scheelite-type BaMoO4 (I41/a), -1.5% biaxial strain in the (001) plane by r2SCAN meta-GGA => strain along the (001) plane normal 1.613 %